Calculated properties

When the trigonal MgZn₂Te₃ (112̄0) surface (P3m1) (8.7 Å thick layer) is calculated with PBEsol, the calculated VBM–CBM gap is 2.01 eV.